a-Y0.7La0.3O0.91N0.39 deposited on GaN
functional: r2SCAN
remark: a learned potential made the glass
ρ (insulator): 5.126 g/cm3
insulator ε_∞: 4.713